Computed values

Formula & Space group & System & Method & Remark & cut-off frequency below which phonon modes account for 50% of the lattice heat conduction [THz] & Phonon mean free path at 50% cumulative thermal conductivity [nm] \\
\hline
3C-SiC & F-43m & vacancy on C's site, charge +2, no free-carrier scattering, 1e20 defects/cm³, 300 K, relaxation-time approximation & PBEsol (partly with r²SCAN force constants) + T-matrix and Boltzmann transport & the same calculation in r2SCAN missed its lab check on dopants that give free carriers; the defect's scattering is probably a little low; may not be converged in the phonon mesh; from a small supercell, whose images affect the defect strongly; a lower structure may have been missed; this charge state may not be the stable one & 2.5 & 1400 \\
2H-aluminum nitride & - & Zr_Al center, 1 × 10²⁰ cm⁻³ neutral defects, each with 1 unpaired spin, at 300 K within the RTA & r²SCAN + T-matrix and Boltzmann transport & this method missed its lab check; leaves out scattering by the defect's spin or reorientation; the change in the bonds probably reaches beyond the atoms calculated; the force constants are rough & 7.5 & 35 \\